Gd2Pd6In (P-3m1) by HSE06 => elastic constant C33 129.2 GPa, elastic constant C44 13.36 GPa, largest spin moment on one atom 7.098 μB, Poisson's ratio (Hill average) 0.392, longitudinal speed of sound in a polycrystal 3.726 km/s, transverse speed of sound in a polycrystal 1.568 km/s